Simulation summary

Compound & Space group & System & Method & Remark & Average DOS within approximately ±0.2 eV of the Fermi level [states/eV per atom] & Spin polarisation near the Fermi level [%] & Largest on-site spin moment [μB] \\
\hline
trivanadium tetrasulfide(110) & C2/m, #12 & 15.3 Å film & DFT (PBEsol) & not the ground state & 0.622 & 18.76 & 1.336 \\